We ran RPBE on manganese cobalt oxide (Mn2CoO3) (space group P-3m1) and found that its largest local magnetic moment (spin contribution) is 4.407 μB.

We ran LDA on Rb3As5O9 (space group P31m) (remark: doubtful: it includes the strain energy of another functional's geometry) and found that its heat of formation is -1.49 eV per atom.